Calculated properties

ordered Rb0.5K0.5MgBi (space group #99), neutral magnesium vacancy, pure-element reservoirs, 24-atom supercell by r²SCAN → energy of formation 2.27 eV
FePt3Ni2 (space group #65), neutral nickel vacancy (site 2 of 3), pure-element reservoirs, 36-atom supercell by r2SCAN+rVV10 (remark: doubtful: it includes the strain energy of another functional's geometry) → energy of formation 1.43 eV
YTaAl (space group #129), neutral tantalum-on-aluminum antisite defect, pure-element reservoirs, 24-atom supercell by BLYP (remark: doubtful: it includes the strain energy of another functional's geometry) → energy of formation 1.80 eV
Ti3In (space group #223), neutral indium vacancy, Ti-rich limit, 32-atom supercell by r²SCAN → energy of formation 3.12 eV
LiIrBi2O6 (space group #146), neutral oxygen vacancy (next to 1 Ir), pure-element reservoirs, 30-atom supercell by r²SCAN → energy of formation 2.93 eV
TiW7 (space group #123), neutral oxygen at an interstitial site, Ti-rich limit, 32-atom supercell by HSE (remark: doubtful: it includes the strain energy of another functional's geometry) → energy of formation -0.10 eV
Ir2CoNiAl4 (space group #123), neutral aluminum-on-nickel antisite defect, pure-element reservoirs, 32-atom supercell by GGA-PBEsol → energy of formation 1.47 eV
Hf2NiAl3 (space group P63/mmc), neutral Ni vacancy, 36-atom cell, from the pure elements by MACE-MPA-0 (machine-learned potential) → energy of formation 2.39 eV
AgInGa2 (space group #123), neutral silver-on-indium antisite defect, pure-element reservoirs, 32-atom supercell by BLYP (remark: doubtful: it includes the strain energy of another functional's geometry) → energy of formation -0.36 eV
SbVO4 (space group #109), neutral vanadium vacancy, pure-element reservoirs, 24-atom supercell by r²SCAN → energy of formation 6.78 eV
Zr5Sn3C (space group #193), neutral zirconium vacancy (8-fold site), pure-element reservoirs, 36-atom supercell by SOGGA11 (remark: doubtful: it includes the strain energy of another functional's geometry) → energy of formation 1.48 eV
IrZnGa4 (space group #140), neutral zinc-on-gallium antisite defect, pure-element reservoirs, 24-atom supercell by MACE-MPA-0 (machine-learned potential) → energy of formation 0.25 eV
Pb5S2Se2Te (space group Cm), neutral Se vacancy (site 2 of 2), 30-atom cell, from the pure elements by GGA-PBEsol → energy of formation 2.12 eV
Sc4BiSe2 (space group #11), neutral scandium vacancy (8-fold site), pure-element reservoirs, 28-atom supercell by r2SCAN+SOC (remark: doubtful: it includes the strain energy of another functional's geometry) → energy of formation 1.37 eV
Au10Zn2Bi (space group P-1), neutral Zn vacancy, 26-atom cell, from the pure elements by GGA-PBEsol → energy of formation 1.00 eV
Hf4InGeN2 (space group #187), neutral indium vacancy, pure-element reservoirs, 32-atom supercell by DFT-LDA (remark: doubtful: it includes the strain energy of another functional's geometry) → energy of formation 2.81 eV
In3GaSe4 (space group R3m), neutral Ga vacancy, 32-atom cell, from the pure elements by MACE-MPA-0+D3(BJ) (machine-learned potential) → energy of formation 1.87 eV
Ba3Au2Zn2P4 (space group #164), neutral phosphorus-on-gold antisite defect, pure-element reservoirs, 33-atom supercell by r2SCAN+SOC (remark: doubtful: it includes the strain energy of another functional's geometry) → energy of formation 1.23 eV
AgCd2GaS2Se2 (space group #6), neutral cadmium vacancy (site 2 of 2), pure-element reservoirs, 32-atom supercell by DFT-LDA (remark: doubtful: it includes the strain energy of another functional's geometry) → energy of formation 2.30 eV
Zn5S2SeTe2 (space group I-4m2), neutral Se interstitial, 30-atom cell, from the pure elements by r²SCAN → energy of formation 1.71 eV
ScCu2Zn10 (space group #2), neutral carbon at an interstitial site, pure-element reservoirs, 26-atom supercell by GGA-PBEsol → energy of formation 1.98 eV
Sr2IrCoSi2 (space group P-4m2), neutral Ir-on-Si antisite, 24-atom cell, from the pure elements by r2SCAN+rVV10 → energy of formation 3.13 eV
TiSn2PtS8 (space group P2/m), neutral S-on-Sn antisite (site 1 of 2), 24-atom cell, from the pure elements by rev-vdW-DF2 (remark: doubtful: it includes the strain energy of another functional's geometry) → energy of formation 2.11 eV
ordered WS0.25Te1.75 (space group #8), neutral tellurium-on-tungsten antisite defect (site 3 of 4), pure-element reservoirs, 24-atom supercell by PET-OMAD-S (machine-learned potential) (remark: doubtful: it includes the strain energy of another functional's geometry) → energy of formation 2.80 eV